Computed values

| Compound | Symmetry | Case | Theory | Remark | Result |
|---|---|---|---|---|---|
| C54-titanium disilicide | - | top surface (101), transport within that plane at right angles to [101̄], monocrystalline, completely diffuse boundary scattering, a shortest and c longest lattice parameter | r2SCAN + a Boltzmann size-effect model | not checked against measurements; its bulk resistivity comes from a calculation that missed its lab check | resistivity at 295 K for a film thickness of 5 nm 22.5 micro-ohm cm; resistivity at 295 K for a film thickness of 10 nm 16.8 micro-ohm cm; resistivity at 295 K for a film thickness of 20 nm 13.8 micro-ohm cm |
| B4 V3 | Immm | (001)-oriented single crystal, current direction [100], completely diffuse boundary scattering at the surfaces | r2SCAN + a Boltzmann size-effect model | not checked against measurements; its bulk resistivity comes from a calculation that missed its lab check | resistivity at 295 K for a film thickness of 5 nm 14.4 micro-ohm cm; resistivity at 295 K for a film thickness of 10 nm 11.6 micro-ohm cm; resistivity at 295 K for a film thickness of 20 nm 10.1 micro-ohm cm |
| hexagonal tungsten carbide | P6̄m2 | orientation-averaged, single crystal, diffuse surface scattering (p = 0) | PBEsol + a Boltzmann size-effect model | not checked against measurements; its bulk resistivity comes from a calculation that missed its lab check | resistivity at 295 K for a film thickness of 5 nm 33.5 micro-ohm cm; resistivity at 295 K for a film thickness of 10 nm 23.0 micro-ohm cm; resistivity at 295 K for a film thickness of 20 nm 17.1 micro-ohm cm; resistivity at 295 K for a film thickness of 50 nm 13.2 micro-ohm cm |
| tin monophosphide | I4mm | orientation-averaged, single crystal, diffuse surface scattering (p = 0) | r2SCAN + SOC + a Boltzmann size-effect model | not checked against measurements; its bulk resistivity comes from a calculation that missed its lab check | resistivity at 295 K for a film thickness of 5 nm 55.0 micro-ohm cm; resistivity at 295 K for a film thickness of 10 nm 38.7 micro-ohm cm; resistivity at 295 K for a film thickness of 20 nm 29.9 micro-ohm cm; resistivity at 295 K for a film thickness of 50 nm 24.4 micro-ohm cm |
| Rh2 Si1 | Pnma | monocrystalline with (010) top facet, current flow in the plane of that facet and normal to [100], zero surface specularity | r2SCAN + a Boltzmann size-effect model | not checked against measurements; its bulk resistivity comes from a calculation that missed its lab check | resistivity at 295 K for a film thickness of 5 nm 50.6 micro-ohm cm; resistivity at 295 K for a film thickness of 10 nm 46.2 micro-ohm cm; resistivity at 295 K for a film thickness of 20 nm 44.1 micro-ohm cm |
| ditantalum silicide | I4/mcm | orientation-averaged, single crystal, diffuse surface scattering (p = 0) | r2SCAN + a Boltzmann size-effect model | not checked against measurements; its bulk resistivity comes from a calculation that missed its lab check | resistivity at 295 K for a film thickness of 5 nm 54.9 micro-ohm cm; resistivity at 295 K for a film thickness of 10 nm 46.1 micro-ohm cm; resistivity at 295 K for a film thickness of 20 nm 41.7 micro-ohm cm; resistivity at 295 K for a film thickness of 50 nm 39.3 micro-ohm cm |
| Mg1 Ni2 Sn1 | Fm3̄m | (001)-oriented single crystal, current direction [110], completely diffuse boundary scattering at the surfaces | r2SCAN + a Boltzmann size-effect model | not checked against measurements; its bulk resistivity comes from a calculation that missed its lab check | resistivity at 295 K for a film thickness of 5 nm 19.6 micro-ohm cm; resistivity at 295 K for a film thickness of 10 nm 14.6 micro-ohm cm; resistivity at 295 K for a film thickness of 20 nm 11.6 micro-ohm cm |
| B2 AuZn | - | (111)-oriented single crystal, current direction [101̄], completely diffuse boundary scattering at the surfaces | r2SCAN + a Boltzmann size-effect model | not checked against measurements; its bulk resistivity comes from a calculation that missed its lab check; the phonons aren't converged; the lattice has imaginary phonons at 295 K in one or more functionals | resistivity at 295 K for a film thickness of 5 nm 19.3 micro-ohm cm; resistivity at 295 K for a film thickness of 10 nm 14.8 micro-ohm cm; resistivity at 295 K for a film thickness of 20 nm 12.5 micro-ohm cm |
| Cd3In | Pm-3m | (110) top surface, current in that plane and perpendicular to [001], single crystal with fully diffuse surfaces | PBEsol + a Boltzmann size-effect model | not checked against measurements; its bulk resistivity comes from a calculation that missed its lab check; the lattice has imaginary phonons at 295 K in one or more functionals | resistivity at 295 K for a film thickness of 5 nm 15.5 micro-ohm cm; resistivity at 295 K for a film thickness of 10 nm 11.7 micro-ohm cm; resistivity at 295 K for a film thickness of 20 nm 9.72 micro-ohm cm |
| SrAg2Si2 | I4/mmm | (100) top surface, current along [010], single crystal with fully diffuse surfaces | r2SCAN + a Boltzmann size-effect model | not checked against measurements; its bulk resistivity comes from a calculation that missed its lab check | resistivity at 295 K for a film thickness of 5 nm 27.5 micro-ohm cm; resistivity at 295 K for a film thickness of 10 nm 19.9 micro-ohm cm; resistivity at 295 K for a film thickness of 20 nm 15.7 micro-ohm cm |
| NiB | Cmcm | (110) top surface, current in that plane and perpendicular to [001], single crystal with fully diffuse surfaces | r2SCAN + a Boltzmann size-effect model | not checked against measurements; its bulk resistivity comes from a calculation that missed its lab check | resistivity at 295 K for a film thickness of 5 nm 18.7 micro-ohm cm; resistivity at 295 K for a film thickness of 10 nm 14.5 micro-ohm cm; resistivity at 295 K for a film thickness of 20 nm 12.2 micro-ohm cm |
| Ca1 Cu2 Ge2 | I4/mmm | orientation-averaged, single crystal, diffuse surface scattering (p = 0) | r2SCAN + a Boltzmann size-effect model | not checked against measurements; its bulk resistivity comes from a calculation that missed its lab check | resistivity at 295 K for a film thickness of 5 nm 22.3 micro-ohm cm; resistivity at 295 K for a film thickness of 10 nm 16.5 micro-ohm cm; resistivity at 295 K for a film thickness of 20 nm 13.3 micro-ohm cm; resistivity at 295 K for a film thickness of 50 nm 11.4 micro-ohm cm |
| Pt5AgSi | P4/mmm | (001) top surface, current in that plane and perpendicular to [100], single crystal with fully diffuse surfaces | r2SCAN + a Boltzmann size-effect model | not checked against measurements; its bulk resistivity comes from a calculation that missed its lab check | resistivity at 295 K for a film thickness of 5 nm 19.3 micro-ohm cm; resistivity at 295 K for a film thickness of 10 nm 16.0 micro-ohm cm; resistivity at 295 K for a film thickness of 20 nm 14.1 micro-ohm cm |
| Ti₂PbC MAX phase | - | (0001)-oriented single crystal, current direction [112̄0], completely diffuse boundary scattering at the surfaces | r2SCAN + a Boltzmann size-effect model | not checked against measurements; its bulk resistivity comes from a calculation that missed its lab check | resistivity at 295 K for a film thickness of 5 nm 18.7 micro-ohm cm; resistivity at 295 K for a film thickness of 10 nm 16.6 micro-ohm cm; resistivity at 295 K for a film thickness of 20 nm 15.6 micro-ohm cm |
| α-diplatinum silicide | - | (111)-oriented single crystal, current direction [11̄0], completely diffuse boundary scattering at the surfaces | r2SCAN + a Boltzmann size-effect model | not checked against measurements; its bulk resistivity comes from a calculation that missed its lab check | resistivity at 295 K for a film thickness of 5 nm 21.6 micro-ohm cm; resistivity at 295 K for a film thickness of 10 nm 13.8 micro-ohm cm; resistivity at 295 K for a film thickness of 20 nm 9.51 micro-ohm cm |
| Hf2PbC | P63/mmc | averaged over orientations, single crystal with fully diffuse surfaces | PBEsol + a Boltzmann size-effect model | not checked against measurements; its bulk resistivity comes from a calculation that missed its lab check | resistivity at 295 K for a film thickness of 5 nm 41.9 micro-ohm cm; resistivity at 295 K for a film thickness of 10 nm 32.2 micro-ohm cm; resistivity at 295 K for a film thickness of 20 nm 27.1 micro-ohm cm; resistivity at 295 K for a film thickness of 50 nm 24.1 micro-ohm cm |
| γ-MoNi₃ | - | (110) top surface, in-plane current perpendicular to [001], single crystal, fully diffuse surfaces, setting with a < b | r2SCAN + a Boltzmann size-effect model | not checked against measurements; its bulk resistivity comes from a calculation that missed its lab check | resistivity at 295 K for a film thickness of 5 nm 35.3 micro-ohm cm; resistivity at 295 K for a film thickness of 10 nm 29.8 micro-ohm cm; resistivity at 295 K for a film thickness of 20 nm 26.9 micro-ohm cm |
| ε-Cu3Sn | Pmmn | (010) top surface, current along [100], single crystal with fully diffuse surfaces, with the a axis shorter than b | r2SCAN + a Boltzmann size-effect model | not checked against measurements; its bulk resistivity comes from a calculation that missed its lab check | resistivity at 295 K for a film thickness of 5 nm 14.9 micro-ohm cm; resistivity at 295 K for a film thickness of 10 nm 10.2 micro-ohm cm; resistivity at 295 K for a film thickness of 20 nm 7.72 micro-ohm cm |
| vanadium aluminum carbide MAX phase | P6₃/mmc | orientation-averaged, single crystal, diffuse surface scattering (p = 0) | r2SCAN + a Boltzmann size-effect model | not checked against measurements; its bulk resistivity comes from a calculation that missed its lab check | resistivity at 295 K for a film thickness of 5 nm 47.7 micro-ohm cm; resistivity at 295 K for a film thickness of 10 nm 38.5 micro-ohm cm; resistivity at 295 K for a film thickness of 20 nm 33.7 micro-ohm cm; resistivity at 295 K for a film thickness of 50 nm 31.0 micro-ohm cm |
| zirconium monophosphide | Fm3̄m | (110)-oriented single crystal, current direction [11̄0], completely diffuse boundary scattering at the surfaces | r2SCAN + a Boltzmann size-effect model | not checked against measurements; its bulk resistivity comes from a calculation that missed its lab check | resistivity at 295 K for a film thickness of 5 nm 41.4 micro-ohm cm; resistivity at 295 K for a film thickness of 10 nm 34.0 micro-ohm cm; resistivity at 295 K for a film thickness of 20 nm 30.6 micro-ohm cm |
| L12 TiIr₃ | - | (001)-oriented single crystal, current direction [100], completely diffuse boundary scattering at the surfaces | r2SCAN + a Boltzmann size-effect model | not checked against measurements; its bulk resistivity comes from a calculation that missed its lab check | resistivity at 295 K for a film thickness of 5 nm 22.3 micro-ohm cm; resistivity at 295 K for a film thickness of 10 nm 17.5 micro-ohm cm; resistivity at 295 K for a film thickness of 20 nm 14.9 micro-ohm cm |
| B33 ZrAl | - | (111)-oriented single crystal, current direction [101̄], completely diffuse boundary scattering at the surfaces | r2SCAN + a Boltzmann size-effect model | not checked against measurements; its bulk resistivity comes from a calculation that missed its lab check | resistivity at 295 K for a film thickness of 5 nm 55.7 micro-ohm cm; resistivity at 295 K for a film thickness of 10 nm 43.7 micro-ohm cm; resistivity at 295 K for a film thickness of 20 nm 37.8 micro-ohm cm |
| B1 Pd2 | Pnnm | orientation-averaged, single crystal, diffuse surface scattering (p = 0) | RPBE + a Boltzmann size-effect model | not checked against measurements; its bulk resistivity comes from a calculation that missed its lab check | resistivity at 295 K for a film thickness of 5 nm 28.7 micro-ohm cm; resistivity at 295 K for a film thickness of 10 nm 21.5 micro-ohm cm; resistivity at 295 K for a film thickness of 20 nm 17.7 micro-ohm cm; resistivity at 295 K for a film thickness of 50 nm 15.4 micro-ohm cm |
| half-Heusler MgNiBi | - | monocrystalline with (110) top facet, current flow in the plane of that facet and normal to [11̄0], zero surface specularity | r2SCAN + a Boltzmann size-effect model | not checked against measurements; its bulk resistivity comes from a calculation that missed its lab check | resistivity at 295 K for a film thickness of 5 nm 18.8 micro-ohm cm; resistivity at 295 K for a film thickness of 10 nm 14.7 micro-ohm cm; resistivity at 295 K for a film thickness of 20 nm 12.4 micro-ohm cm |